Computed values

Compound; Symmetry; Theory; Remark; SiO2–GeO2 mixing energy (P1 endmembers as reference) [meV/atom]
ordered Si0.25Ge0.75O2; P1; PBEsol+D3; doubtful: it includes the strain energy of another functional's geometry; 19.21